Computed values

Calculations on tantalum replacing hafnium complexed with lanthanum replacing hafnium in m-hafnium dioxide (charge +1, spin 1/2, about C1 symmetry, nucleus: O with 2 Hf at 2.04 to 2.09 Å, 1 O at 2.09 Å and 1 La at 2.35 Å, with the most spin) with PBEsol on HSE06 geometries yield a ¹⁷O hyperfine coupling (A_xx + A_yy + A_zz)/3 of -36.9 MHz, an anisotropic ¹⁷O hyperfine coupling constant b (A∥ = a + 2b) of -66.0 MHz, a quadrupolar coupling constant χ of oxygen-17 of -6.14 MHz and a Voronoi spin population of the atom of 0.410 electrons.

With harmonic transition-state theory on RPBE//rev-vdW-DF2, we obtain for the reaction CH3OH* → CH3O* + H* on Mo(110) with 1.1 toluene per nm² preadsorbed (1.75 nm² surface supercell) a log10(k_f/s⁻¹) at 200 °C of 10.0, a log10(k_f/s⁻¹) at 300 °C of 10.4, a log10(k_f/s⁻¹) at 400 °C of 10.8 and a log10 of the backward rate constant in site⁻¹ s⁻¹ at 300 °C and unit coverages of -1.0.

Calculations on an O atom (bonded to 1 In, 1 Ga and 1 Zn at 1.84 to 2.15 Å) in amorphous InGaZnO_x (In/Ga/Zn molar ratio 5/1/6) (pristine structure from quench run 6) with LAK on r2SCAN geometries (remark: such values missed their lab check; a learned potential made the glass) yield a C_Q (e²qQ/h) of ¹⁷O of 2.84 MHz.

With harmonic transition-state theory on optB88-vdW//rev-vdW-DF2, we obtain for the reaction NiO(iPr-dad)* → NiO* + iPr-dad* on Ni(111) (iPr-dad: 1,4-diisopropyl-1,4-diazabutadiene) (remark: the same calculation in rev-vdW-DF2 missed its lab check on barriers) a log10(k_f/s⁻¹) at 200 °C of 0.2, a log10(k_f/s⁻¹) at 300 °C of 2.4, a log10(k_f/s⁻¹) at 400 °C of 3.9 and a log10 of the backward rate constant in site⁻¹ s⁻¹ at 300 °C and unit coverages of 9.8.

Calculations on Rh on Mg's site in MgZn3Se4 (P-43m) (an ordered alloy) with hybrid DFT (HSE06) yield a shortest Rh–Se bond length, q = -1 of 2.48 angstrom and a Rh dopant offset from the lattice site at q = -1 of 0.26 angstrom.

Calculations on a shorted MFM stack of RuAl(110)/o-Hf0.5Zr0.5O2(001) (Pca21)/RuAl(110) (10 cation planes thick, ordered alloy, CsCl-type RuAl strained to fit the film, abrupt single-domain model, polarization counted from cubic fluorite, planes counted from the interface that the polarization points away from) with r2SCAN+rVV10 (remark: not checked against measurements) yield a mean net Bader charge on the cations of cation layer 1 of 2.49 e, a mean net Bader charge on the cations of cation layer 2 of 2.67 e, a mean net Bader charge on the cations of cation layer 3 of 2.67 e, a mean net Bader charge on the cations of cation layer 4 of 2.67 e, a mean net Bader charge on the cations of cation layer 5 of 2.67 e and a mean net Bader charge on the cations of cation layer 6 of 2.67 e.

With HSE06 on r2SCAN geometries, we obtain for a Ga atom (with a share of the trapped electrons; neighbours O at 1.88, 1.91 and 1.94 Å; nearest metal Ga at 2.38 Å; 1.73 Å from the defect) at an O vacancy holding one H (charge -1; as H on metal; the missing O was bonded to 2 In and 2 Ga; nearest metals Ga at 1.6 Å, Ga at 1.7 Å, In at 2.5 Å, In at 2.9 Å and In at 3.5 Å) in amorphous In-Ga-Zn oxide (In:Ga:Zn = 3:2:1) (remark: such values missed their lab check; a learned potential made the glass; metals trap two of the electrons, and in HSE06 such forms are almost never as stable as charge +1; includes a lasting rearrangement of the glass; the sign means little, as η is near 1) a C_Q (e²qQ/h) of ⁷¹Ga of 24.2 MHz and a quadrupole asymmetry parameter η of 0.98.

Calculations on CH3CH(CH3)OH adsorbed on Rh(111) precovered with 3.0 CH2CHCH2 per nm² (1.01 nm² cell) with r2SCAN+rVV10//rev-vdW-DF2 (remark: the same calculation in rev-vdW-DF2 missed its lab check on clean surfaces; the slab's lower magnetic state isn't used; it binds differently on the clean surface) yield a change in adsorption energy relative to the clean surface (positive = weaker binding) of 0.23 eV.